First-principles data

With DFT (r2SCAN), we obtain for TaNi9Sb2 (P4/mmm) a mean formation energy of a set of vacancies of 0.60 eV.
With DFT (r2SCAN), we obtain for TiV₃ (Immm) a mean formation energy of a set of vacancies of 2.23 eV.
With DFT (r2SCAN), we obtain for MnCo (Pm3̄m) a mean formation energy of a set of vacancies of 2.39 eV.
Calculations on NdSb (Fm-3m) with r2SCAN+rVV10 yield a mean formation energy of a set of vacancies of 3.23 eV.
With DFT (r2SCAN), we obtain for Co₈Al (I4/mmm) a mean formation energy of a set of vacancies of 1.72 eV.
Calculations on TcSb₂ (Pnnm) with DFT (r2SCAN) yield a mean formation energy of a set of vacancies of 2.09 eV.
With DFT (r2SCAN), we obtain for Pr2ScSi2 (P4/mbm) a mean formation energy of a set of vacancies of 2.03 eV.
Calculations on AcMgGa2 (Pnma) with DFT (r2SCAN) yield a mean formation energy of a set of vacancies of 1.72 eV.
With DFT (r2SCAN), we obtain for TiCo₅ (Cmmm) a mean formation energy of a set of vacancies of 1.59 eV.
Calculations on Mn₂Co (I4/mmm) with DFT (r2SCAN) yield a mean formation energy of a set of vacancies of 2.20 eV.
Calculations on Y₅Sn₄ (Pnma) with DFT (r2SCAN) yield a mean formation energy of a set of vacancies of 1.72 eV.
With DFT (r2SCAN), we obtain for SrPt3Cu2 (P6/mmm) a mean formation energy of a set of vacancies of 1.53 eV.
With DFT (r2SCAN), we obtain for UFe₂Si₂ (I4/mmm) a mean formation energy of a set of vacancies of 2.30 eV.
Calculations on BaNiZn2 (Cmcm) with DFT (r2SCAN) yield a mean formation energy of a set of vacancies of 1.09 eV.
With DFT (r2SCAN), we obtain for C14 SrMg2 (P63/mmc) a mean formation energy of a set of vacancies of 1.14 eV.
With DFT (r2SCAN), we obtain for Cu₄Ge (I4/m) a mean formation energy of a set of vacancies of 0.61 eV.